DFT (r2SCAN) run on Fr₂WBr₆, (111) slab, approximately 12 Å thick, indexed in the unit cell of the ordered structure finished: density of states N(E) averaged over approximately EF ± 0.2 eV = 1.437 states/eV per atom
HSE12s run on Na6CdGe2 (C2/m) finished: density of states N(E) averaged over approximately EF ± 0.2 eV = 0.057 states/eV per atom
DFT (PBEsol) run on CaCu₂Al, (112̄0) slab, ~10 Å thick, outermost Al replaced by Sn finished: density of states N(E) averaged over approximately EF ± 0.2 eV = 0.464 states/eV per atom
DFT (PBEsol) run on Pt₅Pd (P4/mmm), (110) surface, 7.8 Å slab finished: density of states N(E) averaged over approximately EF ± 0.2 eV = 1.759 states/eV per atom
DFT (LDA) run on ScCr6Ge6 (P6/mmm), (10-11) surface, 11.5 Å film (remark: doubtful: the cells may be in different spin or electronic states, so their differences needn't come from the stated change) finished: density of states N(E) averaged over approximately EF ± 0.2 eV = 0.841 states/eV per atom
HSE03 run on Hf2ZnSi, (010) film, about 9 Å thick (on the ordered crystal's own axes) finished: density of states N(E) averaged over approximately EF ± 0.2 eV = 0.692 states/eV per atom
r²SCAN+D3(BJ) run on Pt₅PdGe₂Si (Amm2), (010) surface, 17.1 Å slab finished: density of states N(E) averaged over approximately EF ± 0.2 eV = 0.269 states/eV per atom
hybrid DFT (HSE06) run on MoRu₃Si₂ (P4/mmm), (110) surface, 8.1 Å slab finished: density of states N(E) averaged over approximately EF ± 0.2 eV = 0.318 states/eV per atom
DFT (PBEsol) run on In₂AlSb₃ (Cm), (010) surface, 5.8 Å slab finished: density of states N(E) averaged over approximately EF ± 0.2 eV = 0.356 states/eV per atom
MS-B86bl run on CaRuRhAs₂ (I4̄m2), (100) surface, 6.1 Å slab finished: density of states N(E) averaged over approximately EF ± 0.2 eV = 0.421 states/eV per atom
hybrid DFT (HSE06) run on CaPd₂Sn (Pna2₁), (100) surface, 7.5 Å slab finished: density of states N(E) averaged over approximately EF ± 0.2 eV = 0.435 states/eV per atom
hybrid DFT (HSE06) run on UIrSi₃ (I4mm) finished: density of states N(E) averaged over approximately EF ± 0.2 eV = 0.333 states/eV per atom, spin polarisation near the Fermi level = 24.34 %, maximum spin magnetic moment on a single atom = 2.169 μB
hybrid DFT (HSE06) run on LaPtPdGa₂ (P4/nmm) finished: density of states N(E) averaged over approximately EF ± 0.2 eV = 0.570 states/eV per atom
vdW-DF3-opt1 run on La₂PdGe₂ (C2/m), (010) surface, 4.4 Å slab finished: density of states N(E) averaged over approximately EF ± 0.2 eV = 0.652 states/eV per atom
DFT (PBEsol) run on La5CS4 (I4/m), (110) surface, 19.3 Å film finished: density of states N(E) averaged over approximately EF ± 0.2 eV = 0.419 states/eV per atom
DFT (PBEsol) run on Ta₂Mn₃Si (P6₃/mmc), (101̄0) surface, 8.3 Å slab finished: density of states N(E) averaged over approximately EF ± 0.2 eV = 1.049 states/eV per atom, spin polarisation near the Fermi level = 22.25 %, maximum spin magnetic moment on a single atom = 3.009 μB